Computed values

DD-r²SCAN predicts that the gold interstitial in monoclinic hafnium dioxide in P2₁/c (total magnetization (μB): 0 for q = +3, 1 for q = +2) (remark: one charge is never the lowest (negative U); such values missed their lab check) has an E_em^vert (e⁻ capture, initial q = +3) of 2.59 eV and a vertical absorption energy for exciting an electron from the defect at charge +2 to the conduction band of 5.37 eV.